According to r²SCAN+rVV10, melt-quenched amorphous La2O3-doped SiO2 (13.6 mol% La2O3) (remark: a learned potential made the glass; this method failed its lab check; its conductivities tend to be low) has a Allen-Feldman thermal conductivity (100 K) of 0.369 W/(m K), a Allen-Feldman thermal conductivity (150 K) of 0.490 W/(m K), a Allen-Feldman thermal conductivity (200 K) of 0.575 W/(m K), a Allen-Feldman thermal conductivity (250 K) of 0.637 W/(m K), a Allen-Feldman thermal conductivity (400 K) of 0.752 W/(m K) and a Allen-Feldman thermal conductivity (500 K) of 0.795 W/(m K).
At the r²SCAN+rVV10 level, melt-quenched amorphous Hf0.6Si0.4O0.8N0.8 (remark: a learned potential made the glass) shows a harmonic heat capacity (100 K) of 0.121 J/(g K), a harmonic heat capacity (150 K) of 0.182 J/(g K), a harmonic heat capacity (200 K) of 0.234 J/(g K), a harmonic heat capacity (250 K) of 0.275 J/(g K), a harmonic heat capacity (300 K) of 0.309 J/(g K) and a harmonic heat capacity (400 K) of 0.355 J/(g K).